With r2SCAN+rVV10, we obtain for AgSb4 (#14) an absorption of a small sphere in water (400 to 700 nm) of 11 μm²/μm³ and an absorption of a small sphere in water (700 to 1350 nm) of 5.0 μm²/μm³.

With DFT-r2SCAN, we obtain for LaZnSn2 (P4/nmm) an absorption of a small sphere in water (400 to 700 nm) of 13 μm²/μm³ and an absorption of a small sphere in water (700 to 1350 nm) of 6.5 μm²/μm³.

With DFT-r2SCAN, we obtain for CaFe4Si4Zr (#123) an absorption of a small sphere in water (400 to 700 nm) of 18 μm²/μm³ and an absorption of a small sphere in water (700 to 1350 nm) of 5.8 μm²/μm³.

Calculations on BiCa2O4 (#55) with DFT-r2SCAN yield an absorption of a small sphere in water (400 to 700 nm) of 4.1 μm²/μm³ and an absorption of a small sphere in water (700 to 1350 nm) of 1.4 μm²/μm³.